Calculated properties

According to scalar-relativistic Hartree-Fock, the Ne + P system (two neutral atoms in free space) (lowest state found, referenced to the free atoms) (remark: not checked against measurements) has an interaction energy (0.35 Å apart) of 999.7 eV, an interaction energy (0.4 Å apart) of 721.4 eV, an interaction energy (0.45 Å apart) of 542.1 eV, an interaction energy (0.5 Å apart) of 422.7 eV, an interaction energy (0.6 Å apart) of 263.5 eV and an interaction energy (0.7 Å apart) of 151.1 eV. At the scalar-relativistic Hartree-Fock level, an isolated pair of neutral Cl and Xe atoms (lowest electronic state found, relative to the separate atoms) (remark: not checked against measurements) shows an interaction energy (0.25 Å apart) of 9524.2 eV, an interaction energy (0.3 Å apart) of 6324.4 eV, an interaction energy (0.35 Å apart) of 4270.0 eV, an interaction energy (0.4 Å apart) of 3003.8 eV, an interaction energy (0.45 Å apart) of 2192.2 eV and an interaction energy (0.5 Å apart) of 1651.4 eV. At the scalar-relativistic Hartree-Fock level, an isolated pair of neutral Zn and Cs atoms (lowest electronic state found, relative to the separate atoms) (remark: not checked against measurements) shows an interaction energy (0.3 Å apart) of 9821.7 eV, an interaction energy (0.35 Å apart) of 6627.3 eV, an interaction energy (0.4 Å apart) of 4659.4 eV, an interaction energy (0.45 Å apart) of 3275.3 eV, an interaction energy (0.5 Å apart) of 2353.8 eV and an interaction energy (0.6 Å apart) of 1314.4 eV. At the scalar-relativistic PBE0 level, an isolated pair of neutral Mo and I atoms (lowest electronic state found, relative to the separate atoms) (remark: not checked against measurements) shows an interaction energy (2.4 Å apart) of -2.482 eV. At the scalar-relativistic LDA level, the I + Ba system (two neutral atoms in free space) (lowest state found, referenced to the free atoms) (remark: not checked against measurements) shows an interaction energy (0.8 Å apart) of 798.3 eV, an interaction energy (0.9 Å apart) of 515.9 eV, an interaction energy (1 Å apart) of 340.3 eV, an interaction energy (1.1 Å apart) of 232.4 eV, an interaction energy (1.2 Å apart) of 162.8 eV and an interaction energy (1.3 Å apart) of 115.8 eV. At the scalar-relativistic CCSD(T) level, an isolated pair of neutral Kr and Hg atoms (lowest electronic state found, relative to the separate atoms) (remark: not checked against measurements) shows an interaction energy (3 Å apart) of 0.274 eV, an interaction energy (3.25 Å apart) of 0.104 eV and an interaction energy (3.5 Å apart) of 0.028 eV. According to scalar-relativistic MP2, the P + V system (two neutral atoms in free space) (lowest state found, referenced to the free atoms) (remark: not checked against measurements; less sure, as one determinant describes the pair poorly) has an interaction energy (1.1 Å apart) of 40.54 eV. At the scalar-relativistic MP2 level, the Fe + Cd system (two neutral atoms in free space) (lowest state found, referenced to the free atoms) (remark: not checked against measurements; far from CCSD(T), as second order isn't enough) shows an interaction energy (1.5 Å apart) of 16.94 eV. At the scalar-relativistic r2SCAN level, the F + Hg system (two neutral atoms in free space) (lowest state found, referenced to the free atoms) (remark: not checked against measurements) shows an interaction energy (2 Å apart) of -1.676 eV. At the scalar-relativistic MP2 level, the Ni + Sr system (two neutral atoms in free space) (lowest state found, referenced to the free atoms) (remark: not checked against measurements; far from CCSD(T), as second order isn't enough) shows an interaction energy (1.3 Å apart) of 21.24 eV, an interaction energy (1.4 Å apart) of 11.26 eV, an interaction energy (1.5 Å apart) of 5.071 eV, an interaction energy (1.6 Å apart) of 1.345 eV, an interaction energy (1.8 Å apart) of -2.022 eV and an interaction energy (2 Å apart) of -2.955 eV. At the scalar-relativistic r2SCAN level, the Be + O system (two neutral atoms in free space) (lowest state found, referenced to the free atoms) (remark: not checked against measurements) shows an interaction energy (0.05 Å apart) of 6743.2 eV, an interaction energy (0.07 Å apart) of 4335.7 eV, an interaction energy (0.1 Å apart) of 2626.1 eV, an interaction energy (0.125 Å apart) of 1869.8 eV, an interaction energy (0.15 Å apart) of 1385.8 eV and an interaction energy (0.2 Å apart) of 817.5 eV. At the scalar-relativistic PBE0 level, the S + Cs system (two neutral atoms in free space) (lowest state found, referenced to the free atoms) (remark: not checked against measurements) shows an interaction energy (2 Å apart) of 1.297 eV, an interaction energy (2.2 Å apart) of -0.979 eV and an interaction energy (2.4 Å apart) of -2.101 eV. According to scalar-relativistic LDA, the Br + Xe system (two neutral atoms in free space) (lowest state found, referenced to the free atoms) (remark: not checked against measurements) has an interaction energy (2.2 Å apart) of 2.248 eV, an interaction energy (2.4 Å apart) of 0.602 eV, an interaction energy (2.6 Å apart) of -0.134 eV, an interaction energy (2.8 Å apart) of -0.404 eV and an interaction energy (3 Å apart) of -0.452 eV. At the scalar-relativistic LDA level, the Li + Ca system (two neutral atoms in free space) (lowest state found, referenced to the free atoms) (remark: not checked against measurements) shows an interaction energy (0.07 Å apart) of 7768.6 eV, an interaction energy (0.1 Å apart) of 4620.9 eV, an interaction energy (0.125 Å apart) of 3264.8 eV, an interaction energy (0.15 Å apart) of 2430.5 eV, an interaction energy (0.2 Å apart) of 1489.6 eV and an interaction energy (0.25 Å apart) of 981.0 eV. At the scalar-relativistic r2SCAN level, the K + Ta system (two neutral atoms in free space) (lowest state found, referenced to the free atoms) (remark: not checked against measurements; lacks spin-orbit coupling, which matters here) shows an interaction energy (2.8 Å apart) of -0.663 eV. According to scalar-relativistic r2SCAN, the Zn + Xe system (two neutral atoms in free space) (lowest state found, referenced to the free atoms) (remark: not checked against measurements) has an interaction energy (0.3 Å apart) of 9711.0 eV, an interaction energy (0.35 Å apart) of 6542.9 eV, an interaction energy (0.4 Å apart) of 4608.2 eV, an interaction energy (0.45 Å apart) of 3249.7 eV, an interaction energy (0.5 Å apart) of 2328.6 eV and an interaction energy (0.6 Å apart) of 1292.1 eV. According to scalar-relativistic ωB97M-V, an isolated pair of neutral Mg and Mn atoms (lowest electronic state found, relative to the separate atoms) (remark: not checked against measurements) has an interaction energy (2.8 Å apart) of 0.290 eV and an interaction energy (3 Å apart) of 0.125 eV. According to scalar-relativistic ωB97M-V, the H + Re system (two neutral atoms in free space) (lowest state found, referenced to the free atoms) (remark: not checked against measurements) has an interaction energy (0.07 Å apart) of 8175.3 eV, an interaction energy (0.1 Å apart) of 4657.4 eV, an interaction energy (0.125 Å apart) of 3190.4 eV, an interaction energy (0.15 Å apart) of 2286.3 eV, an interaction energy (0.2 Å apart) of 1272.0 eV and an interaction energy (0.25 Å apart) of 771.9 eV. According to scalar-relativistic LDA, the P + Ca system (two neutral atoms in free space) (lowest state found, referenced to the free atoms) (remark: not checked against measurements) has an interaction energy (0.15 Å apart) of 10528.0 eV, an interaction energy (0.2 Å apart) of 6032.7 eV, an interaction energy (0.25 Å apart) of 3819.5 eV, an interaction energy (0.3 Å apart) of 2630.3 eV, an interaction energy (0.35 Å apart) of 1833.2 eV and an interaction energy (0.4 Å apart) of 1292.9 eV. According to scalar-relativistic Hartree-Fock, an isolated pair of neutral H and Ga atoms (lowest electronic state found, relative to the separate atoms) (remark: not checked against measurements) has an interaction energy (0.6 Å apart) of 40.58 eV, an interaction energy (0.7 Å apart) of 24.97 eV, an interaction energy (0.8 Å apart) of 15.24 eV, an interaction energy (0.9 Å apart) of 8.814 eV, an interaction energy (1 Å apart) of 4.632 eV and an interaction energy (1.1 Å apart) of 1.924 eV. At the scalar-relativistic Hartree-Fock level, the P + Ta system (two neutral atoms in free space) (lowest state found, referenced to the free atoms) (remark: not checked against measurements) shows an interaction energy (0.25 Å apart) of 10188.7 eV, an interaction energy (0.3 Å apart) of 6475.0 eV, an interaction energy (0.35 Å apart) of 4331.3 eV, an interaction energy (0.4 Å apart) of 3009.9 eV, an interaction energy (0.45 Å apart) of 2139.6 eV and an interaction energy (0.5 Å apart) of 1540.0 eV. According to scalar-relativistic ωB97M-V, the Cr + Ge system (two neutral atoms in free space) (lowest state found, referenced to the free atoms) (remark: not checked against measurements) has an interaction energy (0.6 Å apart) of 680.1 eV, an interaction energy (0.7 Å apart) of 404.8 eV, an interaction energy (0.8 Å apart) of 252.8 eV, an interaction energy (0.9 Å apart) of 159.4 eV, an interaction energy (1 Å apart) of 100.7 eV and an interaction energy (1.1 Å apart) of 64.13 eV. According to scalar-relativistic LDA, the Ti + Br system (two neutral atoms in free space) (lowest state found, referenced to the free atoms) (remark: not checked against measurements) has an interaction energy (2 Å apart) of -3.808 eV and an interaction energy (2.2 Å apart) of -4.702 eV. According to scalar-relativistic r2SCAN, the Kr + Sb system (two neutral atoms in free space) (lowest state found, referenced to the free atoms) (remark: not checked against measurements) has an interaction energy (3.5 Å apart) of 0.091 eV and an interaction energy (3.75 Å apart) of 0.032 eV.